First-principles data

Formula, Space group, Case, Theory, Remark, Formation enthalpy [eV/atom], expt.
Pt2Ni2SiGe3, I4mm, -, GGA-PBEsol, -, -0.37, -
MgHgZn4O6, Cm, -, SevenNet-l3i5 (machine-learned potential), -, -1.39, -
NbTa2TiO8, P-1, -, MACE-MPA-0 (machine-learned potential), -, -2.85, -
ordered HgS0.5Se0.5, P3m1, -, PET-MAD-S 1.6 (machine-learned potential), -, -0.23, -
LaSn2Pb, P4/mmm, -, vdW-DF, doubtful: it includes the strain energy of another functional's geometry, -0.40, -
NaPd2O3, R-3m, -, SCAN, doubtful: it includes the strain energy of another functional's geometry, -0.98, -
Pb2GeSi3C6, P31m, -, MACE-MPA-0 (machine-learned potential), -, 0.54, -
ordered In0.5Al0.5Sb0.5As0.5, P3m1, -, PET-MAD-S 1.6 (machine-learned potential), -, -0.34, -
Mo2ZrTi2N5, C2/m, -, GGA-PBEsol, -, -1.29, -
Cu2ZnSnSTe3, P1, -, GGA-PBEsol, -, -0.24, -
CsCrCl3, C2/m, -, SevenNet-l3i5 (machine-learned potential), not the ground state, -1.45, -
ordered GeSe0.5Te0.5, P2_1/m, "free-standing 2D crystal, 1 layer thick", PET-OMAD-S (machine-learned potential), doubtful: it includes the strain energy of another functional's geometry, -0.10, -
FeCoP, Pnma, -, GGA-PBEsol, -, -0.66, -
ordered In0.375Al0.125Ga0.5As, Pm, -, r²SCAN, doubtful: it includes the strain energy of another functional's geometry, -0.43, -
YSc2N3, P4/mmm, -, r2SCAN+rVV10, doubtful: it includes the strain energy of another functional's geometry, -2.16, -
ordered Ga0.6Al0.4Sb, Imm2, -, GGA-PBEsol, -, -0.11, -
Mg3Zn2CdO6, P31m, -, GGA-PBEsol, -, -1.99, -
In3Cu5O4, P2, -, SevenNet-0 (machine-learned potential), -, -0.54, -
niobium disulfide, P4_2/mnm, -, PET-OMAD-S (machine-learned potential), -, -0.97, NbS2 (phase not stated): formation enthalpy -356 kJ/mol (298.15 K)
Cs2PbCdBr6, P4/mmm, -, r²SCAN, -, -1.58, -
thallium chloride, Fm-3m, -, GGA-PBEsol, doubtful: it includes the strain energy of another functional's geometry, -0.94, "TlCl (Pm-3m): formation enthalpy -48.6 kcal/mol, or -1.05 eV/atom (298 K)"
In2AlGaP3As, Pmm2, -, DFT-LDA, -, -0.32, -
B27 iron monoboride, -, -, r²SCAN, doubtful: it includes the strain energy of another functional's geometry, -0.22, "formation enthalpy -72.8 kJ/mol (orthorhombic, 298 K)"
GeSiCSn, P3m1, -, PET-OMAD-S (machine-learned potential), -, 0.36, -
TiVGe4, F222, -, SevenNet-l3i5 (machine-learned potential), -, -0.28, -
NaCl-type yttrium arsenide, -, -, MACE-MPA-0 (machine-learned potential), -, -1.56, formation enthalpy -77.4 kcal/mol (NaCl structure)
ZrTi3S5O3, Amm2, -, GGA-PBEsol, -, -1.88, -
CsYCdN2, P222, -, MACE-MPA-0 (machine-learned potential), -, -0.23, -
ordered InSe0.5S0.5, P-3m1, -, PBE+D3, doubtful: it includes the strain energy of another functional's geometry, -0.57, -
MgZnCdO3, Cm, -, GGA-PBEsol, -, -1.73, -
MgZnSiGeO6, R3, -, GGA-PBE, -, -2.09, -
Sn5Sb, Cm, -, GGA-PBE, -, 0.03, -